DFT results

zinc-blende ZnSe [F-43m], N_i; DFT-r2SCAN; minimum N–Se interatomic distance in charge state +1: 1.76 Å; minimum N–Se interatomic distance in charge state 0: 1.84 Å; minimum N–Zn interatomic distance in charge state -1: 1.87 Å
wurtzite CdSe [P63mc], interstitial N; r2SCAN+rVV10; minimum N–Se interatomic distance in charge state 0: 1.83 Å